Sb-doped a-Ni₀.₅₀Si₀.₅₀/Si contact sample 4 (dopant on Si site 1, layer 1, coordination: 1 Ni + 3 Si) | HSE06 with spin–orbit coupling | E_seg relative to the bulk -1.16 eV | ΔΦ_Bn -0.303 eV
O* on Pt_ML/Ir(111) after O₂ exposure (1 L, T = 450 K) | r²SCAN (VASP) | differential adsorption energy of atomic oxygen at the coverage reached -0.73 eV | average E_ads of O -0.66 eV
B for Si in plane 4 (site 1, with 4 Si as neighbours) at a contact of amorphous Ti0.50Si0.50 on Si, wide sample 1 | r²SCAN (VASP, unrelaxed) | E_seg relative to the bulk -0.75 eV | ΔΦ_Bn 0.296 eV
sample 20 of the contact of amorphous Ti₀.₅₀Si₀.₅₀ on silicon with Si replaced by Sb at plane 1, site 1 (4 Si neighbours) | r²SCAN | ΔV on dopant incorporation 7.11 Å^3 | residual energy following removal of the dopant impurity 0.00044 eV | abs(ΔV) remaining after removal of the dopant 0.0014 Å^3
O₂ on the bare Ti(0001) surface | BEEF-vdW (VASP, free layers: 2, k points: 12, layers: 4) | barrier to O₂ dissociation 0.00 eV | dissociative chemisorption energy ΔE_diss of O₂ -11.51 eV | initial work function before O₂ adsorbs 4.53 eV
substitutional S on Si site 1 (3 Ge and 1 Si neighbors) in layer 3 of the a-Ti₀.₃₃(Si,Ge)0.67/Si₀.₅Ge₀.₅ interface (sample 4) | r²SCAN | ΔV on dopant incorporation 3.09 Å^3 | residual energy following removal of the dopant impurity 0.0028 eV | abs(ΔV) remaining after removal of the dopant 0.12 Å^3
substitutional Se on Si site 3 (4 Si neighbours) in plane 3 of the a-Ti₀.₅₀(Si,Ge)0.50/Si₀.₅Ge₀.₅ interface (wide sample 6) | r²SCAN | ΔV on dopant incorporation 9.52 Å^3 | residual energy following removal of the dopant impurity 0.0019 eV | abs(ΔV) remaining after removal of the dopant 0.46 Å^3
Si hop in a-SiO₂ (model F, q = +1, path 30 across Si⁴⁺–O–Si⁴⁺, θ(Si–O–Si) = 135°) | HSE06 (CP2K, on relaxed structures, mesh: 1) | E_f (relative to the atom in c-Si and the same-charge host) -1.03 eV
As hopping along Si³⁺-O-Si⁴⁺ in amorphous SiO2 with an oxygen vacancy (across 4: Si-O-Si 119°) with charge +1 | r²SCAN (VASP, relaxed, arrangements: 3) | reaction energy of the hop 0.840 eV
In-doped a-Co₀.₅₀Si₀.₅₀/Si contact sample 1 (dopant on Si site 2, layer 1, coordination: 3 Co + 4 Si) | HSE06 with spin–orbit coupling | E_seg relative to the bulk -0.93 eV | ΔΦ_Bn -0.01 eV
oxygen on the (111) face of palladium subjected to +0.6% strain | HSE06 (our DFT code, free layers: 2, k points: 12, layers: 4) | adsorption energy E_ads of O at 1/4 monolayer -1.39 eV | adsorption energy E_ads of the O added between 1/4 and 1/2 ML -0.53 eV | adsorption-induced work-function shift ΔΦ at θ = 1/4 ML 0.66 eV
a-Ti₀.₅₀(Si,Ge)0.50/Si₀.₅Ge₀.₅ contact sample #13 with B_Ge at film site #1 (5 Ti + 1 Ge coordination) | r²SCAN | ΔV on dopant incorporation 0.877 Å^3 | residual energy following removal of the dopant impurity 6e-05 eV | abs(ΔV) remaining after removal of the dopant 0.045 Å^3
H₃Si–F bond insertion by CF₂ | CCSD(T) (Psi4, basis: cc-pV(T+d)Z) | energy of the insertion transition state relative to the free reactants 81.97 kJ mol⁻¹
Al-doped a-Ti₀.₅₀Si₀.₅₀/Si contact sample 23 (dopant on Si site 1, layer 1, coordination: 1 Ti + 4 Si) | HSE06 (VASP, unrelaxed, k points: 2) | E_seg relative to the bulk -1.14 eV | ΔΦ_Bn 0.227 eV
P-doped a-Ti₀.₅₀Si₀.₅₀/Si contact sample 11 (dopant on Si site 3, layer 1, coordination: 6 Ti + 2 Si) | HSE06 (VASP, unrelaxed, k points: 2) | E_seg relative to the bulk -0.96 eV | ΔΦ_Bn -0.06 eV
a (11-24) grain boundary in Ru with C for its tight atom | r²SCAN | grain boundary segregation energy per defect -0.755 eV | boundary energy γ 1.57 J/m2 | excess volume 0.411 Å | specific grain boundary resistance 0.749 fΩ m²